1. quaternary Heusler MnCoNiSn (space group F-43m): DFT (LDA) ΔE<sub>f</sub> -0.04 eV atom⁻¹
2. Ta4N3 (space group I4/mmm): PET-OMat-S (machine-learned potential) volume 12.0 Å³ per atom